We ran PET-OMat-S (machine-learned potential) on neutral Vac_{B} (3-fold site) in VB3 [C2/m] (24-atom cell, V-rich growth conditions) and found that its defect formation energy is 1.37 eV.

We ran SOGGA on Cd_{Al} in AlPd2Y [P63/mmc] (1 of 8 replaced) and found that its density of states within about 0.4 eV of the Fermi level is 0.537 states/eV per atom.

When the (11-20) surface of CuO2Br [R-3m] (6.3 Å film) is calculated with r2SCAN (remark: doubtful: it includes the strain energy of another functional's geometry), the surface energy is 0.58 J/m2.

When Au2RbCsO2 [Immm] is calculated with r2SCAN, the shear modulus (Hill average) is 11.12 GPa, the Young's modulus (Hill average) is 29.47 GPa, the energy of mixing from RbAuO and CsAuO in the I4/mmm structure is 6.690 meV/atom, the Poisson's ratio (Hill average) is 0.325, the longitudinal speed of sound in a polycrystal is 2.484 km/s and the transverse speed of sound in a polycrystal is 1.264 km/s.

When PtFeSr4O8 [Cmmm] is calculated with r2SCAN-L, the density of states within about 0.4 eV of the Fermi level is 0.239 states/eV per atom, the spin polarisation near the Fermi level is 0.30 % and the largest spin moment on one atom is 3.065 μB.

When Sn2Cu [Fm-3m] is calculated with mTASK (remark: doubtful), the density of states within about 0.4 eV of the Fermi level is 0.420 states/eV per atom.

When the (110) surface of Sn2OFBr [Cmme] (10.3 Å film) is calculated with r2SCAN+D3(BJ)-ATM, the electron affinity is 3.06 eV.

Experiment gives Ti2GaN (P63/mmc) a = 3.003 Å (hexagonal). We ran r2SCAN on Ti2GaN [P63/mmc] and found that its lattice constant a is 2.994 Å and its lattice constant c is 13.29 Å.

We ran LDA on a (10-10) slab of Zn3Ni2PtZr3 [P-62m] (film thickness 18.0 Å) and found that its work function is 4.00 eV.

We ran vdW-DF2 on a free-standing 2D crystal of Bi5SbS2Te7 [Cm] (1L nanosheet) and found that its ionization energy is 5.75 eV.

We ran r2SCAN on NiIr2Sc3 [P4/mmm] and found that its density of states within about 0.2 eV of the Fermi level is 0.420 states/eV per atom.

When a (010) slab of Zn2SnRb2Te4 [C2/m] (film thickness 8.9 Å) is calculated with PBEsol, the ionization energy is 4.04 eV.